Simulation summary

Task: estimate the PBEsol+D3(BJ) result for InGaSTe<sub>2</sub> (space group Cc, #9) ((001) in-plane biaxial strain of -1%).
Answer: computed smallest valence-to-conduction band gap at the same k-point 1.215 eV

Task: estimate the DD-RSH-CAM result for CdZn<sub>5</sub>S<sub>4</sub>Se<sub>2</sub> (space group P3m1, #156) (at 0.5 GPa).
Answer: computed smallest valence-to-conduction band gap at the same k-point 3.139 eV

Task: estimate the hybrid DFT (HSE06) result for ordered Cd<sub>0.5</sub>Hg<sub>0.5</sub>Te (space group I-42d, #122).
Answer: computed smallest valence-to-conduction band gap at the same k-point 0.695 eV

Q: What does DFT (PBEsol) give for AgInTe<sub>2</sub> (silver indium telluride) (space group I-42m, #121)?
A: The computed smallest valence-to-conduction band gap at the same k-point is 1.059 eV.
Experiment gives AgInTe2 (I-42d) a smallest direct gap of 1.12 eV (300 K, absorption).

Task: estimate the hybrid DFT (HSE06) result for SrAg<sub>2</sub>S<sub>2</sub> (strontium silver sulfide) (space group I4/mmm, #139).
Answer: computed smallest valence-to-conduction band gap at the same k-point 1.710 eV

Q: What does GW (G0W0@r2SCAN) give for YCuSnSe<sub>2</sub>S (space group Cc, #9)?
A: The computed smallest valence-to-conduction band gap at the same k-point is 2.053 eV.

Q: What does GW (G0W0@r2SCAN) give for Si<sub>2</sub>CN<sub>4</sub> (space group Aea2, #41) (under +1.5% shear between [001] and [100])?
A: The computed smallest valence-to-conduction band gap at the same k-point is 6.857 eV.

Task: estimate the hybrid DFT (HSE06) result for BiPO<sub>4</sub> (space group Cmcm, #63) (at 4 GPa).
Answer: computed smallest valence-to-conduction band gap at the same k-point 5.543 eV